Computed values

Compound  Space group  Method  Eg (r2SCAN, no SOC) [eV]
Ag5AuF8  I-4  r²SCAN  0.53